Simulation summary

PtGeNiSi3 [Pm, #6], on the lattice of PtPdNiSi3 / HSE06 / density of states N(E) averaged over approximately E_F ± 0.4 eV: 0.245 states/eV per atom